transition-state theory on ωB97M(2)//PBE0-D3(BJ) gives the gas-phase reaction Ga(NEtMe)3 + H2S → Ga(NEtMe)2(SH) + HNEtMe (remark: not checked against measurements; the reactants first form a complex; the barrier from the reactants' complex may be much higher) a log10(k$_{obs}$/s⁻¹) under pseudo-first-order conditions, 100 Pa co-reactant, 200 °C of 1.6, a log10(k$_{obs}$/s⁻¹) under pseudo-first-order conditions, 100 Pa co-reactant, 300 °C of 1.6 and a log10(k$_{obs}$/s⁻¹) under pseudo-first-order conditions, 100 Pa co-reactant, 400 °C of 1.5.

transition-state theory on rev-vdW-DF2//r²SCAN+rVV10 predicts that the reaction H* + H* → H2(g) (recombinative desorption; both atoms leave one Si atom) with both atoms from the first of two neighbouring top atoms that aren't dimerised (SiH-H and SiH-H) on H-covered Si(001)-2×1, strained by −3.0% in its plane (2.22 nm² cell) (remark: r2SCAN+rVV10 missed its lab check on barriers) has a log10 k (k in s⁻¹) at 400 °C of 1.5, a log10 k (k in s⁻¹) at 600 °C of 4.6, a log10 k (k in s⁻¹) at 800 °C of 6.5 and a log10 k (k in s⁻¹) at 1000 °C of 7.9.

PBEsol ΔSCF on r²SCAN+rVV10 geometries predicts that a Cl atom (in Cl3H2HfO3Zr; bonded to Hf; accepting an H bond from O; one of 3 alike) of the adsorbed product of the step Zr-O-H* + HfCl4 → Zr-O-HfCl3* + HCl (earlier: ZrCl4 binds at O-H and loses Cl as HCl, then H2O replaces the grafted group's Cl with OH, releasing HCl (three times)) on α-cristobalite SiO$_{2}$(101) surface with 4.9 single silanol groups per nm² (at a coverage of 0.61/nm²) (remark: not checked against measurements; the product may have lower forms) has an E$_{B}$(Cl 2p3/2) − E$_{B}$(Cl 2p3/2, Cl bonded to Hf in HfCl$_{4}$ gas) of -1.42 eV.

HSE06 + Boltzmann transport with a constant mean free path predicts that tetragonal SrSnP [No. 129] (at the r2SCAN equilibrium geometry) (remark: the same calculation in r2SCAN missed its lab check; without dispersion, so weakly bound layers or chains may lie too far apart; so anisotropic that a polycrystal's value can lie far from the mean) has an effective carrier density derived from the magnitude of the averaged Hall coefficient at 295 K of 2.41 ×10²² cm⁻³ and a Hall mobility at 295 K divided by the mean free path in nm of 0.980 cm²/Vs.

harmonic transition-state theory on RPBE//rev-vdW-DF2 gives the reaction Ti(CH3)* + H* → Ti* + CH4* on Si-terminated C49-TiSi2(021) (axes a < c < b) (remark: the saddle is only one stage's, and another may be higher; DFT didn't follow the whole path) a log₁₀(k$_{1}$/s⁻¹), forward step, per site with θ = 1 for each adsorbed reactant, T = 200 °C of 6.1, a log₁₀(k$_{1}$/s⁻¹), forward step, per site with θ = 1 for each adsorbed reactant, T = 300 °C of 7.5, a log₁₀(k$_{1}$/s⁻¹), forward step, per site with θ = 1 for each adsorbed reactant, T = 400 °C of 8.5 and a log10(k$_{rev}$/s⁻¹) at 300 °C, per site at unit coverages of 4.6.

DFT-r2SCAN predicts that an In atom (bonded to 5 O at 2.08 to 2.27 Å) in amorphous multicomponent oxide with In, Ga and Zn cations in a mole ratio of 10:1:1 (undefected host, quenched structure no. 2) (remark: such values missed their lab check, which had only other elements; a learned potential made the glass) has a ¹¹⁵In nuclear quadrupole coupling constant (C_Q) of 113 MHz and an EFG asymmetry parameter η of 0.33.

ωB97M-V without VV10//ωB97X-D3(BJ) gives gaseous HfH2Cl2 (name: dichlorodihydridohafnium) an electric dipole moment of 0.13 D.

detailed balance with unit sticking on RPBE//rev-vdW-DF2 gives SiH$_{4}$ adsorbed on the (010) surface of ScSi with mixed Sc/Si termination (lattice parameters c < a < b) (remark: the same calculation in rev-vdW-DF2 missed its lab check on binding energies) a log10(k$_{des}$/s⁻¹) at 200 °C of 8.9, a log10(k$_{des}$/s⁻¹) at 300 °C of 10.0 and a log10(k$_{des}$/s⁻¹) at 400 °C of 10.8.

r²SCAN+rVV10 with HSE06 band edges predicts that Cr on In's site in zinc-blende InP [F-43m] (remark: this method missed its lab check on levels) has a ZPL energy for electron capture by the +1 charge state of 0.92 eV.

HSE06-D3(BJ)//r²SCAN+rVV10 predicts that the reaction MoOF4 → MoOF3* + F* (opening one of the surface's Si-N bonds) on amorphous Si3N4 with 4.3 NH2 and 4.3 NH per nm² (1.16 nm² cell) (remark: r2SCAN+rVV10 missed its lab check on barriers; an electron probably moves on adsorption; its edge-sharing tetrahedra may be unusually reactive; one patch of a glass that a learned potential made; the slab has a lower form) has a reaction barrier from the adsorbed state of 0.79 eV.

DFT-r2SCAN gives B trapped at a vacancy of Si in Ni3Si [Pm-3m] (B next to 12 Ni) (remark: rough, from a coarse k-mesh) a V$_{rel}$ of -3.5 Å3.

B2GP-PLYP-D3(BJ)//ωB97X-D3(BJ) predicts that the gas-phase DEA channel B(OH)$_{3}$ + e⁻ → B(OH)$_{2}$⁻ + OH (remark: not checked against measurements) has an E$_{th}$ (thermochemical, 0 K) of 5.83 eV.

HSE06-D3(BJ)//r²SCAN+rVV10 predicts that the reaction O-H* + Hf(OtBu)4 → O-Hf(OtBu)3* + tBuOH (first ligand exchange) on hydroxylated α-Al2O3(0001), with 15.3 bridging OH per nm² (1.37 nm² cell) (remark: r2SCAN+rVV10 missed its lab check on barriers) has an effective energy barrier including the desorption step (largest climb from any state to any later state) of 0.45 eV.

DD-PBE0 on HSE06 geometries gives a Zn-on-Ga antisite in monoclinic InGaZnO$_{4}$ [No. 10] (Ga and Zn arranged in rows, 0 charge state, total spin 1/2, symmetry close to Cs) a total net spin on gallium atoms of -0.01 electrons, a total net spin on indium atoms of 0.00 electrons, a total net spin on oxygen atoms of 1.00 electrons and a total net spin on zinc atoms of 0.01 electrons.

rev-vdW-DF2 gives outward hopping of H at the Si termination of NiSi$_{2}$(111) (most weakly bound atom of a 9.8 atoms/nm² H adlayer (5 per cell), the rest remaining adsorbed, from its most stable site at a depth of 2.58–5.16 Å to its most stable subsurface site within 2.58 Å of the surface) (remark: not checked against measurements) an overall energy barrier without zero-point correction of 0.00 eV, a zero-point energy (ZPE) contribution to the activation barrier of -0.01 eV and a prefactor of the rate constant at 300 °C of 4.8e+12 s⁻¹.

TASK on r²SCAN+rVV10 geometries gives 2H-MoSe2 (P63/mmc) with Nb on 2% of the Mo sites (3.2×10²⁰ cm⁻³) (bulk layered crystal, periodic array of neutral dopants, at the undoped r2SCAN+rVV10 lattice, no spin-orbit coupling) (remark: the same calculation in HSE06 missed its lab check) a rigid-band m*$_{opt}$ of the dopant-free host at matched hole concentration of 0.909 m_e and a bare plasma frequency ω$_{p}$ of the pristine host under rigid-band p-type doping to the same carrier density of 0.700 eV.